According to HSE, BeP2 [#4] has a calculated band gap of 1.75 eV.